InGaZnO4 in the amorphous phase, O atom (bonded to 2 In and 2 Ga; 2.86 Å from the defect) (the lower in coupling of 2 such) at an O vacancy holding one H (charge -1; as H on metal; the missing O was bonded to 3 In and 1 Zn; nearest metals Zn at 1.5 Å, Zn at 1.7 Å, Zn at 1.8 Å, Zn at 2.4 Å and Zn at 3.2 Å)
functional: LAK on r2SCAN geometries
remark: such values missed their lab check; a learned potential made the glass; metals trap two of the electrons, and in HSE06 such forms are almost never as stable as charge +1; includes a lasting rearrangement of the glass
quadrupole coupling C_Q of ¹⁷O: -2.94 MHz